DFT results

r²SCAN run on Mo3W4 (space group R-3m) finished: phonon-limited basal-plane resistivity at room temperature = 5.997 μΩ-cm, c-axis ρ_e-ph at room temperature = 5.728 μΩ-cm, total EPC strength λ = 0.317, electron mean free path (EMFP) at room temperature = 15.38 nm
LDA run on ordered AgInTe0.5Se1.5 (space group C2) finished: enthalpy of formation = -0.31 eV per atom